When YCo2S (P4mm) (no spin) is calculated with r²SCAN, the bulk modulus B is 126 GPa.
We ran r2SCAN+rVV10 on Tl2HgTiTe4 (I-42m) and found that its bulk modulus B is 28 GPa.
We ran r²SCAN on SrCuN (Cmcm, no. 63) and found that its bulk modulus B is 63 GPa.
We ran r²SCAN on LaAuSn (P-62m) (no spin) and found that its bulk modulus B is 75 GPa.
We ran r2SCAN+rVV10 on Eu2IBrF2 (P2_1/m, no. 11) and found that its bulk modulus B is 29 GPa.
We ran r²SCAN on ReNF (Pnma, no. 62) and found that its bulk modulus B is 136 GPa.
We ran r²SCAN on rubidium tetrafluoroferrate(III) (RbFeF4) (P4/mmm, no. 123) and found that its bulk modulus B is 55 GPa.
We ran GGA-PBE on HfTaCo (Fddd, no. 70) and found that its bulk modulus B is 178 GPa.
When Ta3VRe2Al2 (C2) is calculated with r²SCAN, the bulk modulus B is 226 GPa.
We ran GGA-PBE on MgCu2-type cerium dialuminide and found that its bulk modulus B is 72 GPa. Measurements on it find a bulk modulus of 69 GPa.
When Ba3(BO3)As (P6_3/mmc, no. 194) is calculated with r2SCAN+rVV10, the bulk modulus B is 51 GPa.
When A15 Ta3Sn is calculated with GGA-PBE, the bulk modulus B is 180 GPa.
We ran r²SCAN on LiSc2TaC2 (P6_3/mmc, no. 194) (non-spin-polarized) and found that its bulk modulus B is 73 GPa.
When Al2Sb4O13 (C2/m) is calculated with r²SCAN, the bulk modulus B is 182 GPa.
When CsCl-type NdTl is calculated with r²SCAN, the bulk modulus B is 58 GPa.
When NaAlP2S6 (Fdd2, no. 43) is calculated with r²SCAN, the bulk modulus B is 23 GPa.
When LuFe2Ge2 (I4/mmm, no. 139) is calculated with r²SCAN, the bulk modulus B is 117 GPa.
We ran r²SCAN on WMoC (Pmn2_1, no. 31) and found that its bulk modulus B is 329 GPa.
When VCr3 (Fm-3m) is calculated with r²SCAN, the bulk modulus B is 115 GPa.
When Er2Ir6B (Fm-3m) is calculated with GGA-PBE, the bulk modulus B is 230 GPa.
We ran GGA-PBE on HfTaN2 (P6_3/mmc, no. 194) and found that its bulk modulus B is 296 GPa.
We ran r²SCAN on LiUO3 (R3c) and found that its bulk modulus B is 93 GPa.
When LaOs2B2 (I4/mmm, no. 139) is calculated with r²SCAN, the bulk modulus B is 129 GPa.
We ran r²SCAN on CaMg2Ir4Ge2 (I4/mmm, no. 139) and found that its bulk modulus B is 136 GPa.
We ran r2SCAN+rVV10 on K2AuBi (Cmcm, no. 63) and found that its bulk modulus B is 19 GPa.
We ran r2SCAN+rVV10 on RbPt2S3 (R-3m, no. 166) and found that its bulk modulus B is 40 GPa.
When BaMg2Bi2 (P-3m1, no. 164) is calculated with r2SCAN+rVV10, the bulk modulus B is 37 GPa.
We ran r2SCAN+rVV10 on NaAsTeO6 (P312, no. 149) and found that its bulk modulus B is 80 GPa.
When Hf2CoGa8 (P4/mmm, no. 123) is calculated with r²SCAN, the bulk modulus B is 115 GPa.
When CsLuSnS4 (P2_1/m, no. 11) is calculated with r2SCAN+rVV10, the bulk modulus B is 34 GPa.
We ran r2SCAN+rVV10 on Ru2TiSi (Fm-3m, no. 225) and found that its bulk modulus B is 273 GPa.
When KNaV2N4 (Pmma) is calculated with r2SCAN+rVV10, the bulk modulus B is 87 GPa.